{"formula": "Al3InN3P", "sg": "No. 156", "case": "Se_{P}, 1 in every 4 substituted", "xc": "DFT-r2SCAN", "cell length a [angstrom]": 3.388, "lattice constant c [angstrom]": 11.28, "average distance from the dopant site to its 4 nearest neighbors [angstrom]": 2.393, "volumetric strain based on volume per atom [%]": 0.904}
{"formula": "Al9Mo3Ti4", "sg": "No. 123", "case": "Mg_{Ti} (site 2 of 3), 1 in every 8 substituted", "xc": "DFT-r2SCAN", "cell length a [angstrom]": 5.566, "lattice constant c [angstrom]": 8.027, "average distance from the dopant site to its 12 nearest neighbors [angstrom]": 2.825, "volumetric strain based on volume per atom [%]": 0.347}
{"formula": "ZnGa2O4", "sg": "Imma", "xc": "DFT-r2SCAN", "cell length a [angstrom]": 5.811, "b lattice parameter [angstrom]": 5.934, "lattice constant c [angstrom]": 8.329}
{"formula": "Ti3TaMo8", "sg": "Immm", "case": "Cr substituting for Mo (next to 9 Mo, 2 Ta and 3 Ti), 1 in 24", "xc": "DFT-r2SCAN", "cell length a [angstrom]": 4.439, "b lattice parameter [angstrom]": 8.875, "lattice constant c [angstrom]": 9.594, "average distance from the dopant site to its 14 nearest neighbors [angstrom]": 2.890, "volumetric strain based on volume per atom [%]": -0.660}